Simulation summary

DFT (PBEsol) run on Ba-Mg-Ag-Al compound BaMgAg2Al2 (P-3m1, trigonal) finished: ΔEf = -0.24 eV/atom